DFT results

At the Slack's formula on r2SCAN+U's elastic constants level, the scandium tungsten oxide ScWO4 (space group Cmmm) shows a phonon thermal conductivity at T = 300 K (Slack model) of 18.3 W/m-K.
According to r2SCAN, against HSE06's band edges, the point defect Ag(Zn) in zinc molybdenum oxide ZnMo2O7 (space group P21) has a position of the defect's donor level below E_CBM of 3.34 eV, an acceptor charge transition level referenced to the VBM of 2.55 eV and a deepest defect energy level (above the VBM or below the CBM, whichever is closer) of 2.30 eV.
According to DFT-r2SCAN, Na5AgGe2S7 (space group C2/c) has a ΔEf of -0.97 eV/atom.
At the DFT-r2SCAN level, the Cs-Ag-Bi compound Cs3Ag3Bi2 (space group R-3m) shows a ΔEf of -0.35 eV/atom.
At the DFT-r2SCAN level, the Zr-Cu-Au compound ZrCuAu (space group I4mm) shows a calculated band-gap energy of 0.00 eV.
According to band alignment in G0W0 (on r2SCAN's bands), a CaPb2O2Br2(001) slab (space group C2/m) has a quasiparticle ionisation energy (IE) from G_0W_0 of 7.14 eV and a G0W0 electron affinity of the most stable surface of 3.24 eV.
At the DFT-r2SCAN level, Ba3O2(SO4) (space group Cmc21) shows a magnetization M of 0.00 μB per atom.
At the DFT-r2SCAN level, a CuGa3As2Se2(001) slab (space group P-4m2) shows an ionization potential of 5.79 eV.
At the DFT-HSE06 level, the magnesium zinc telluride Mg3ZnTe4 (space group I-42m) shows a calculated lowest direct bandgap of 2.93 eV and a calculated band gap with SOC of 2.64 eV.
According to DFT-r2SCAN, the point defect B(i) in hcp Fe has a binding energy (BE) of one additional B atom of 0.91 eV, a ΔV on adding one B atom of 6.1 Å^3 and a change in total magnetic moment of the cell on adding one B atom of -1.66 μB.
According to DFT-r2SCAN, the Zr-Rh-Cu compound Zr2RhCu (space group Fm-3m) has a ΔEf of -0.45 eV/atom.
According to DFT-r2SCAN, the (31-2) surface of Mn2Fe3Al3 (space group Cm) has an E_surf of 1.77 J/m^2.